First-principles data

* Ti5Zn in P4/mmm: HISS+SOC density of states within about 0.2 eV of the Fermi energy 0.771 states/eV per atom
* hexagonal ZrLaSi₃ in P6₃/mmc: PET-OMAD-S (machine-learned potential) C44 46.86 GPa, polycrystalline Poisson's ratio ν (Hill average) 0.272, speed of sound (longitudinal, polycrystalline) 5.750 km/s, speed of sound (shear waves, polycrystal) 3.219 km/s, θD^el 390.9 K
* trigonal Sn₂HfS₂Se₄ in P3m1: LDA hole conductivity effective mass (directional harmonic mean) 0.551 m0
* Ba2Tl2O5 in Ima2, +2.4% biaxial strain in the (001) plane: r²SCAN maximum first-shell bond length around barium 2.998 Å, εzz (z normal to the (001) plane) -2.313 %
* hexagonal molybdenum digermanide (MoGe₂) in P6₂22: HSE06 lowest zone-centre optic mode frequency (negative when imaginary) 130.1 1/cm
* tetragonal GaNiPd₂ in P4/mmm: r²SCAN density of states within about 0.2 eV of the Fermi energy 0.632 states/eV per atom, mean Fermi velocity ⟨vF⟩ 3.324 10⁵ m/s, spin polarization ratio near the Fermi energy -67.13 %, Hill shear modulus 63.91 GPa, modulus of elasticity (Hill average) 171.5 GPa, C11 247.0 GPa
* rhombohedral InScSSe in R3m: HISS calculated minimum direct energy gap 2.307 eV
* orthorhombic aluminium niobate (AlNbO₄) in Pnc2: vdW-DF-C09 (remark: doubtful: it includes the strain energy of another functional's geometry) formation energy per atom -3.1 eV atom⁻¹
* tetragonal Ag₂SrSe₂ in I4/mmm: rSCAN (remark: doubtful: it includes the strain energy of another functional's geometry) total energy with respect to the P3̄m1 structure 74.93 meV per atom
* rhombohedral ordered In₀.₂₅Al₀.₇₅Sb₀.₇₅As₀.₂₅ in R3m: r²SCAN formation energy per atom -0.3 eV atom⁻¹
* rhombohedral CdLi₄N₂ in R3̄m: SevenNet-0 (machine-learned potential) (remark: without LO-TO splitting) highest optical phonon frequency at Γ 579 1/cm
* RbCO3 in R-3c: HSE06 calculated energy band gap 0.0 eV
* wolframite-type magnesium molybdate in P2/c, under an applied pressure of 2 GPa: r²SCAN maximum first-shell bond length around molybdenum 1.877 Å, change in cell volume -1.359 %
* Mo2Pt3Ag3 in Amm2: AM05 density of states within about 0.2 eV of the Fermi energy 1.103 states/eV per atom
* tetragonal Hg₂LiBSe₄ in I4̄, (001) in-plane biaxial strain of -3%: WC atomic volume 22 Å³ per atom
* In4As3Bi in Amm2: PBE0 atomic volume 31 Å³ per atom
* tetragonal W₇Ta in P4/mmm: EAM (force field) C44 150.2 GPa, polycrystalline Poisson's ratio ν (Hill average) 0.288, speed of sound (longitudinal, polycrystalline) 5.068 km/s, speed of sound (shear waves, polycrystal) 2.763 km/s, θD^el 363.7 K
* hexagonal NiTiP in P6₃/mmc: r²SCAN formation energy per atom -1.0 eV atom⁻¹
* MgZn2SeTe2 in Imm2, +4.5% shear strain between [100] and [010]: r²SCAN strain energy Es 2.356 meV per atom, shear stress σs 0.600 GPa
* tetragonal PtTiY in P4/nmm: PBEsol bulk elastic modulus 113 GPa
* tetragonal ordered SrZr₀.₅Ti₀.₅N₂ in P4mm, in the Ba₂ZrTiN₄ lattice: HSE06 calculated minimum direct energy gap 2.072 eV
* TiCuSi2 in P4/nmm: PET-OMat-S (machine-learned potential) Hill shear modulus 86.61 GPa, modulus of elasticity (Hill average) 212.3 GPa, C11 226.7 GPa, C12 115.0 GPa, C13 72.46 GPa, C33 197.8 GPa
* orthorhombic CuCoWTi in Pmmm, +1% axial strain in the [001] direction: MACE-MPA-0 (machine-learned potential) (remark: without LO-TO splitting) highest optical phonon frequency at Γ 262 1/cm
* 2H-WS2 in P63/mmc, -4.5% uniaxial strain along [1-100]: PET-OMAD-S+D3(BJ) (machine-learned potential) strain energy Es 27.97 meV per atom, applied uniaxial stress (σ > 0 for tension) -12.40 GPa